N-doped 3C-SiC (F-43m) with 3.12% of the Si sites substituted (1.5×10²¹ cm⁻³), ordered neutral dopants, r2SCAN lattice parameters of the pristine host, site symmetry 3m, spin-orbit coupling neglected | HSE06 on r²SCAN geometries (remark: not checked against measurements; the valence band edge is ill-defined) | change in energy with doping of the lowest level split from the top of the valence band, for minority spin: -0.639 eV | VBM spectral weight in the lowest of its split levels (minority spin): 11 % | doping-induced energy shift of the second-lowest VBM sublevel, minority spin: -0.012 eV | VBM spectral weight in the second lowest of its split levels (minority spin): 64 % | shift on doping of the third-lowest level into which the valence band edge splits (minority spin): 0.630 eV | spectral weight of the third-lowest level into which the valence band edge splits (minority spin): 21 %
Ge-site-doped SiGe (F-43m) with 3.7×10²⁰ In atoms per cm³ (1.56% of that sublattice), non-SOC calculation, ordered alloy host at its undoped r2SCAN lattice constants, periodic neutral impurity array | r2SCAN meta-GGA (remark: not checked against measurements) | E_v(doped) − E_v(undoped) for the lowest sublevel of the split edge: -0.490 eV | share of the valence-band-edge spectral weight in the lowest split level: 10 % | doping shift ΔE_v of the second-lowest-energy component of the split VB edge: 0.106 eV | share of the valence-band-edge spectral weight in the second-lowest split level: 89 %
Ge-site-doped SiGe (F-43m) with 7.3×10²⁰ Tl atoms per cm³ (3.12% of that sublattice), non-SOC calculation, ordered alloy host at its undoped r2SCAN lattice constants, periodic neutral impurity array | LAK on r²SCAN geometries (remark: not checked against measurements) | E_v(doped) − E_v(undoped) for the lowest sublevel of the split edge: -0.724 eV | share of the valence-band-edge spectral weight in the lowest split level: 13 % | doping shift ΔE_v of the second-lowest-energy component of the split VB edge: 0.211 eV | share of the valence-band-edge spectral weight in the second-lowest split level: 85 %
P-doped 4H-SiC (P6₃mc, 3.0×10²¹ cm⁻³, 6.25% of C sites substituted), r2SCAN cell dimensions of the dopant-free crystal, periodic neutral dopants, h site 4-fold coordinated by Si, local point group 3m, spin-orbit effects excluded | LAK on r²SCAN geometries (remark: not checked against measurements; another form is close in energy, and other methods may prefer it; its carriers are neither clearly free nor bound) | E_v(doped) − E_v(undoped) for the lowest sublevel of the split edge: -0.427 eV | share of the valence-band-edge spectral weight in the lowest split level: 31 % | doping shift ΔE_v of the second-lowest-energy component of the split VB edge: 0.327 eV | share of the valence-band-edge spectral weight in the second-lowest split level: 64 %